| Crystal | Case | Functional | Remark | Potential energy of interaction with the atoms 0.07 Å apart [eV] | Potential energy of interaction with the atoms 0.1 Å apart [eV] | Potential energy of interaction with the atoms 0.125 Å apart [eV] | Potential energy of interaction with the atoms 0.15 Å apart [eV] | Potential energy of interaction with the atoms 0.2 Å apart [eV] | Potential energy of interaction with the atoms 0.25 Å apart [eV] |
|---|---|---|---|---|---|---|---|---|---|
| free pair of neutral fluorine and neon atoms | lowest-lying state found, measured from the free-atom dissociation limit | scalar-relativistic ωB97M-V | not checked against measurements | 11654.9 | 6915.8 | 4848.6 | 3571.3 | 2156.8 | 1413.4 |